Simulation summary

compound & symmetry & case & functional & remark & site spin magnetisation (Voronoi-cell integration) [electrons] \\
\hline
diamond cubic elemental silicon & Fd-3m & B–Al defect pair (BSi–AlSi), charge -1, spin 1/2, about C3v symmetry, nucleus: Si with 4 Si at 2.36 to 2.37 Å, 6.44 Å from the atom with the most spin, mean of 3 alike & PBEsol on HSE06 geometries & probably depends on the cell's size & 0.010 \\